DFT results

* kesterite Cu2CdGeSe4: HSE06 volume per atom 23.5 Å^3/atom
* tetragonal Ti2PtPd in P4/mmm: MACE-MPA-0 (machine-learned potential) E_form -0.73 eV atom⁻¹
* tetragonal YHf2NbO8 in I-4, at the lattice parameters of ScHf2NbO8: HSE06 computed E_gap 5.08 eV
* monoclinic Cd2Hg2ZnSTe4 in Cm: MACE-MPA-0 (machine-learned potential) bulk modulus 37 GPa